{"formula": "TiSi", "sg": "Pnma", "case": "randomly placed Ti atoms on Si sites, 6.2 per 100 lattice sites, or 12% of the Si sites", "xc": "LDA on PBEsol geometries", "remark": "run without spin, though such a defect may be magnetic", "g(E_F), electronic density of states per atom at the Fermi level [states/(eV atom)]": 0.64}
{"formula": "Co", "sg": "P63/mmc", "case": "randomly placed interstitial H atoms, 12.0 per 100 lattice sites, begun with parallel moments", "xc": "DFT (PBEsol)", "g(E_F), electronic density of states per atom at the Fermi level [states/(eV atom)]": 0.75}
{"formula": "osmium", "sg": "No. 194", "case": "free-standing (101̄0) nanofilm (thickness 0.71 nm), 6 atomic layers, both faces Os-terminated and cut 0.79 Å above the next layer", "xc": "r2SCAN meta-GGA", "remark": "magnetic here, unlike the bulk, perhaps spuriously; functionals differ widely on its moments", "g(E_F), electronic density of states per atom at the Fermi level [states/(eV atom)]": 1.13}
{"formula": "iridium monosilicide", "sg": "No. 62", "case": "freestanding 0.58-nm-diameter nanowire oriented along the [010] direction, 6 atoms per repeat, as Ir3Si3", "xc": "PBEsol + non-self-consistent spin-orbit coupling on rescaled r2SCAN geometries", "remark": "its moments gain little, and may vanish with more k-points; run without spin, though it may be magnetic", "g(E_F), electronic density of states per atom at the Fermi level [states/(eV atom)]": 1.06}
{"formula": "elemental rhodium", "sg": "No. 225", "case": "free-standing (110) nanofilm (thickness 1.21 nm), 9 atomic layers, with 9.8 O atoms/nm² adsorbed in an ordered layer on the top face", "xc": "PBEsol on rescaled r2SCAN geometries", "remark": "functionals differ widely on its moments", "density of states at the Fermi energy per conductor atom [states/(eV atom)]": 1.59}
{"formula": "ditungsten nitride", "sg": "No. 141", "case": "H randomly substituted for N, 3.1 per 100 lattice sites, or 9% of the N sites", "xc": "DFT (PBEsol)", "g(E_F), electronic density of states per atom at the Fermi level [states/(eV atom)]": 0.50}
{"formula": "NiAl", "sg": "Pm-3m", "case": "free-standing 1.29 nm thick (100) film, 9 atomic layers, both faces Al-terminated, with 6.1 H atoms/nm² adsorbed in an ordered layer on the top face", "xc": "PBEsol on rescaled r2SCAN geometries", "density of states at the Fermi energy per conductor atom [states/(eV atom)]": 0.542}
{"formula": "nickel disilicide", "sg": "No. 225", "case": "freestanding 0.47-nm-diameter nanowire oriented along the [110] direction, 5 atoms per repeat, as Ni2Si3", "xc": "PBEsol on rescaled r2SCAN geometries", "remark": "its moments gain little, and may vanish with more k-points", "g(E_F), electronic density of states per atom at the Fermi level [states/(eV atom)]": 0.891}
{"formula": "molybdenum monophosphide", "sg": "No. 187", "case": "freestanding 1.2-nm-diameter nanowire oriented along the [101̄0] direction, 44 atoms per repeat, as Mo22P22", "xc": "r2SCAN meta-GGA", "remark": "magnetic here, unlike the bulk, perhaps spuriously; functionals differ widely on its moments", "g(E_F), electronic density of states per atom at the Fermi level [states/(eV atom)]": 0.589}
{"formula": "ruthenium monoaluminide", "sg": "No. 221", "case": "freestanding 0.95-nm-diameter nanowire oriented along the [100] direction, 16 atoms per repeat, as Al8Ru8", "xc": "r2SCAN meta-GGA", "remark": "magnetic here, unlike the bulk, perhaps spuriously; functionals differ widely on its moments", "g(E_F), electronic density of states per atom at the Fermi level [states/(eV atom)]": 0.727}
{"formula": "tungsten silicide", "sg": "No. 139", "case": "B randomly substituted for Si, 5.8 per 100 lattice sites, or 9% of the Si sites", "xc": "r2SCAN on PBEsol geometries", "g(E_F), electronic density of states per atom at the Fermi level [states/(eV atom)]": 0.26}
{"formula": "titanium trialuminide", "sg": "No. 139", "case": "free-standing (001) nanofilm (thickness 0.64 nm), D022 structure, 3 atomic layers, both faces Al-terminated", "xc": "RPBE on rescaled r2SCAN geometries", "g(E_F), electronic density of states per atom at the Fermi level [states/(eV atom)]": 0.591}
{"formula": "titanium disilicide", "sg": "No. 70", "case": "randomly distributed Si vacancies, 6.2 per 100 lattice sites, or 9% of the Si sites", "xc": "DFT (PBEsol)", "g(E_F), electronic density of states per atom at the Fermi level [states/(eV atom)]": 0.52}
{"formula": "cobalt monoaluminide", "sg": "No. 221", "case": "freestanding 0.96-nm-diameter nanowire oriented along the [100] direction, 18 atoms per repeat, as Al9Co9", "xc": "r2SCAN on rescaled PBEsol geometries", "g(E_F), electronic density of states per atom at the Fermi level [states/(eV atom)]": 0.394}
{"formula": "Al3Nb", "sg": "I4/mmm", "case": "antisite disorder, D022 structure, long-range order parameter 0.89, where 1 is ordered and 0 random", "xc": "LDA on PBEsol geometries", "g(E_F), electronic density of states per atom at the Fermi level [states/(eV atom)]": 0.28, "energy per atom relative to the perfect crystal [eV/atom]": 0.093}
{"formula": "PtSi", "sg": "Pnma", "case": "free-standing 0.54 nm thick (010) film, 3 atomic layers", "xc": "PBEsol on rescaled r2SCAN geometries", "g(E_F), electronic density of states per atom at the Fermi level [states/(eV atom)]": 0.342}